Computed values

formula & symmetry & system & theory & remark & calculated band-gap energy [eV] & experiment \\
\hline
Pd2Co2GeSi3 & Pm & - & r²SCAN+rVV10 & - & 0.0 & - \\
sphalerite-type CdSe & - & - & PBEsol & - & 0.5 & band gap 1.7 eV (sphalerite, 300 K, direct) \\
HfZrS$_2$Se$_2$ & - & 2D sheet, +3% equibiaxial in-plane strain & HSE06@PBE & - & 2.0 & - \\
Hf$_2$SSe$_2$Te & - & 2D sheet, +0.8% equibiaxial in-plane strain & PBE & - & 0.0 & - \\
FeSb$_2$S$_4$ & Pnma & under 6 GPa pressure & B3LYP & doubtful: the step to a band edge, which was taken from another method's bands, may not hold here & 1.6 & - \\
Co2Ni2Al3 & R-3m & - & PBEsol & - & 0.0 & - \\
ordered TlCl$_{0.5}$I$_{0.5}$ & Amm2 & -0.8% (001) biaxial strain & HSE06@PBE & - & 2.0 & - \\
PbSnSSe & Amm2 & uniaxial strain ε = -0.8% along [100] & r²SCAN+rVV10 & - & 0.9 & - \\
YSc$_3$InN$_5$ & R3m & - & WC & - & 0.5 & - \\
rutile WO$_2$ & - & -3% (001) biaxial strain & LDA & - & 0.0 & - \\
ScInAlN$_3$ & P2$_1$ & - & PBEsol & - & 2.3 & - \\
Be$_2$C & Fm-3m & - & HSE06@PBE & - & 1.9 & - \\